Simulation summary

a-In–Ga–Zn–O with cation ratio In:Ga:Zn = 10:1:1, Ga atom (bonded to 4 O; to 5 O without the defect; 2.26 Å from the defect) at an O vacancy (charge +2; the missing O was bonded to 2 In and 1 Ga; nearest metals In at 2.0 Å, In at 2.2 Å, Ga at 2.3 Å, In at 3.6 Å and Zn at 3.8 Å) by LAK on r2SCAN geometries (remark: such values missed their lab check; a learned potential made the glass; includes a lasting rearrangement of the glass) → ⁷¹Ga quadrupolar coupling constant C_Q -13.1 MHz
amorphous Ga-Zn-O with Ga:Zn = 5:1, O atom (bonded to 2 Ga and 1 Zn; 3.23 Å from the defect) at an O vacancy holding one H (charge -1; as H on metal; the missing O was bonded to 3 Ga; nearest metals Ga at 1.5 Å, Ga at 1.7 Å, Ga at 1.9 Å, Ga at 3.3 Å and Ga at 3.5 Å) by r2SCAN (remark: not checked against measurements; a learned potential made the glass; metals trap two of the electrons, and in HSE06 such forms are almost never as stable as charge +1; without the cell's charged background, about 0.2 eV higher per unit of positive charge; with the core hole its sign may differ) → initial-state chemical shift of the O 1s binding energy from its mean in the defect-free film -0.28 eV, initial-state O 1s core-level binding energy shift relative to the same atom in the defect-free structure -0.38 eV